According to AMSET without the carriers' screening of phonons (r2SCAN's bands fitted to HSE06's, with spin-orbit coupling), tetragonal GaZn₂CuTe₄ in I4̄2m, no. 121 has a hole mobility at 900 K (AMSET) of 40 cm²/(V s), a maximum p-type power factor at 900 K from AMSET of 26.1 μW/(cm K²), a p-type Seebeck coefficient S (10¹⁹ cm⁻³, 900 K, AMSET) of 410 μV K⁻¹, a maximum p-type thermoelectric figure of merit at 900 K (assumed κ_L) of 1.19, an AMSET hole mobility along the second-best axis at 900 K of 39 cm²/(V s) and an intrinsic hole–polar-phonon scattering rate at 900 K of 77.8 per ps. At the AMSET without the carriers' screening of phonons (r2SCAN's bands fitted to HSE06's, with spin-orbit coupling) level, monoclinic Ti₂CaSrGe₂O₁₀ in P2₁, no. 4 shows a hole mobility at 900 K (AMSET) of 0.0 cm²/(V s), a maximum p-type power factor at 900 K from AMSET of 1.3 μW/(cm K²), a p-type Seebeck coefficient S (10¹⁹ cm⁻³, 900 K, AMSET) of 574 μV K⁻¹, a maximum p-type thermoelectric figure of merit at 900 K (assumed κ_L) of 0.11, an AMSET hole mobility along the second-best axis at 900 K of 0.0 cm²/(V s) and an intrinsic hole–polar-phonon scattering rate at 900 K of 1148.3 per ps. According to AMSET without the carriers' screening of phonons (r2SCAN's bands fitted to HSE06's, with spin-orbit coupling), wurtzite-derived Mg₂SbN₃ in Cmc2₁, no. 36 has a hole mobility at 900 K (AMSET) of 2 cm²/(V s), a maximum p-type power factor at 900 K from AMSET of 4.4 μW/(cm K²), a p-type Seebeck coefficient S (10¹⁹ cm⁻³, 900 K, AMSET) of 517 μV K⁻¹, a maximum p-type thermoelectric figure of merit at 900 K (assumed κ_L) of 0.32, an AMSET hole mobility along the second-best axis at 900 K of 1 cm²/(V s) and an intrinsic hole–polar-phonon scattering rate at 900 K of 303.7 per ps. At the AMSET without the carriers' screening of phonons (r2SCAN's bands fitted to HSE06's, with spin-orbit coupling) level, TiSnO4 in Cmmm shows a hole mobility at 900 K (AMSET) of 1 cm²/(V s), a maximum p-type power factor at 900 K from AMSET of 2.1 μW/(cm K²), a p-type Seebeck coefficient S (10¹⁹ cm⁻³, 900 K, AMSET) of 473 μV K⁻¹, a maximum p-type thermoelectric figure of merit at 900 K (assumed κ_L) of 0.16, an AMSET hole mobility along the second-best axis at 900 K of 1 cm²/(V s) and an intrinsic hole–polar-phonon scattering rate at 900 K of 852.6 per ps. At the AMSET without the carriers' screening of phonons (r2SCAN's bands fitted to HSE06's, with spin-orbit coupling) level, GeSeS in I212121 (temperature: 900, bands: hse06, carriers: holes, doping: 19) shows a hole mobility at 900 K (AMSET) of 2 cm²/(V s), an AMSET hole mobility along the second-best axis at 900 K of 2 cm²/(V s), a relative contribution of polar optical phonons to hole scattering in the pure crystal at 900 K of 90 %, an intrinsic hole–polar-phonon scattering rate at 900 K of 450.7 per ps, a hole drift mobility μ computed using AMSET at a carrier density of 10¹⁹ cm⁻³ and 900 K of 1 cm²/(V s) and a σ (p = 10¹⁹ cm⁻³, 900 K, AMSET) of 2 S/cm. According to AMSET, without screening, in r2SCAN with spin-orbit coupling, rhombohedral Zn₅Se₄S in R3m, no. 160 (temperature: 900, carriers: holes, doping: 19) has a hole mobility at 900 K (AMSET) of 6 cm²/(V s), a p-type Seebeck coefficient S (10¹⁹ cm⁻³, 900 K, AMSET) of 454 μV K⁻¹ and a maximum p-type power factor at 900 K from AMSET of 10.3 μW/(cm K²).